Simulation summary

Compound & System & Theory & Remark & Energy change on adsorption of the intact molecule (negative if bound) [eV] \\
\hline
clean (111) surface of copper & (2,4-dimethylpentadienyl)(ethylcyclopentadienyl)ruthenium adsorbed on a full inhibitor layer of 3-hexyne (bound by hexyne → C6H9* + ½ H2; 2.7 per nm²), less one molecule per cell,, 1.48 nm² of surface per supercell & optB88-vdW//r2SCAN+rVV10 & not checked against measurements & -1.11 \\
a-HfO$_2$ slab with 6.7 surface OH per nm² & H2O adsorbed on a full inhibitor layer of isopropanol (bound by iPrOH + OH* → C3H7O* + H2O; 5.0 per nm²), 1.19 nm² of surface per supercell & ωB97M-V//r2SCAN+rVV10 & r2SCAN+rVV10 missed its lab check on layers' densities and losses; one patch of a glass that a learned potential made & -0.81 \\
clean (110) surface of tungsten & HfCl4 adsorbed on a full inhibitor layer of pyridine (bound by pyridine → C5H4N* + ½ H2; 4.7 per nm²), 1.48 nm² of surface per supercell & rev-vdW-DF2//r2SCAN+rVV10 & not checked against measurements; the inhibitors move aside, over an unknown barrier & -0.75 \\
a-SiO$_2$ slab with 4.1 surface OH per nm² & tetrakis(dimethylamido)molybdenum adsorbed on a full inhibitor layer of bis(dimethylamino)dimethylsilane (bound by SiMe2(NMe2)2 + H* → SiC4H12N* + C2H7N; 2.1 per nm²), less one molecule per cell,, 1.45 nm² of surface per supercell & HSE06-D3(BJ)//r2SCAN+rVV10 & not checked against measurements; one patch of a glass that a learned potential made; the reference layer relaxed to a lower form; the slab has a lower form & -0.84 \\
clean (0001) surface of ruthenium & bis(cyclopentadienyl)cobalt adsorbed on a full inhibitor layer of acetylacetone (enol) (bound by Hacac → C5H7O2* + ½ H2; 2.5 per nm²), less one molecule per cell,, 1.57 nm² of surface per supercell & r2SCAN+rVV10 & not checked against measurements & -1.11 \\
bare TiN(100) & MoO2Cl2 adsorbed on a full inhibitor layer of benzaldehyde (bound by benzaldehyde → benzaldehyde*; 2.2 per nm²), 1.78 nm² cell & r2SCAN+rVV10 & not checked against measurements; its electronic state is in doubt & -2.05 \\